Computed values

Co2GeSi (R3); r2SCAN+rVV10; calculated energy gap between occupied and unoccupied states 0.000 eV
SiC(010) (Amm2), film thickness 12.6 Å; GGA-PBEsol; calculated energy gap 0.0 eV; vs experiment: bulk SiC (2H, P63mc): band gap = 3.2 eV
Sc2CdSe4 (I41/amd), Mn substituting for Sc, 1 in 8; Hartree-Fock (remark: doubtful: the cell isn't fully relaxed); net spin magnetisation per cell 4 μB; maximum local spin moment 4.863 μB
Y8As4PSe3 (R-3m), neutral phosphorus-on-arsenic antisite (site 1 of 2), 32-atom supercell, referenced to the pure elements; HSE (remark: doubtful: it includes the strain energy of another functional's geometry); defect formation enthalpy ΔHf 0.0 eV
Ta2W3S9Se (R3m); r2SCAN+rVV10; N(E) within ~0.4 eV of EF 0.267 states/eV per atom
Hf4CN(110) (I4_1md), film thickness 10.7 Å; HSE12s; N(E) within ~0.2 eV of EF 0.523 states/eV per atom
Sr2GdO4(100) (Pbam), film thickness 9.2 Å; HSE (remark: doubtful: the cells may be in different spin or electronic states, so their differences needn't come from the stated change); electron affinity χ 4.9 eV
Sc4PdAg3 (P4/mmm), neutral silver-on-scandium antisite (8-fold site), 32-atom supercell, referenced to the pure elements; r2SCAN+D3(BJ); defect formation enthalpy ΔHf 0.8 eV